DFT results

r2SCAN meta-GGA gives CsPmO2 (#194) (remark: 4f moments left out) a magnetic moment of 0.00 Bohr magnetons per atom. HSE06+D3 predicts that Ga3W2S7 (#174) has a magnetic moment of 0.00 Bohr magnetons per atom.